Calculated properties

GeSi3O8 (C2) (+1% biaxial strain in the (001) plane) was studied in HSE06@PBE, where its calculated smallest direct gap equals 6.799 eV.